Computed values

Task: estimate the HSE06 result for a (11-20)-oriented RbNbCl<sub>6</sub> surface in R-3, no. 148 (film thickness 14.1 Å).
Answer: valence band maximum below the vacuum level 8.41 eV

Q: What does HSE06 give for a (010)-oriented BaPd<sub>2</sub>Ga surface in Pmmn, no. 59 (film thickness 13.9 Å)?
A: The E<sub>vac</sub> − E<sub>F</sub> is 3.33 eV.

Task: estimate the TM result for a (11-20)-oriented SrMgCu<sub>2</sub>Zn<sub>2</sub> surface in P-3m1, no. 164 (film thickness 8.6 Å) (remark: doubtful: it includes the strain energy of another functional's geometry).
Answer: γ<sub>surf</sub> 1.17 J m⁻²

Q: What does PBEsol give for a (100)-oriented La<sub>2</sub>Sc<sub>2</sub>Ge<sub>2</sub>N surface in I4/mmm, no. 139 (film thickness 4.4 Å)?
A: The DOS within ~0.2 eV of E<sub>F</sub> is 0.961 states/eV per atom.

Q: What does PET-OMat-S (machine-learned potential) give for Va<sub>P</sub><sup>0</sup> in YZrPSe in R3m, no. 160 (28-site supercell, all Δμ = 0 relative to the elemental phases)?
A: The formation energy is 3.96 eV.

Task: estimate the HISS result for a (11-20)-oriented Hf<sub>4</sub>BiAsP<sub>2</sub> surface in P-6m2, no. 187 (film thickness 7.5 Å) (remark: doubtful: it includes the strain energy of another functional's geometry).
Answer: γ<sub>surf</sub> 1.69 J m⁻²

Task: estimate the HISS result for a (110)-oriented MnCu<sub>3</sub>Al<sub>4</sub> surface in P4/mmm, no. 123 (film thickness 6.2 Å).
Answer: calculated energy band gap 0.00 eV

Task: estimate the MS2 result for FrCsTeCl6 in F-43m.
Answer: average volume per atom 33.7 Å3/atom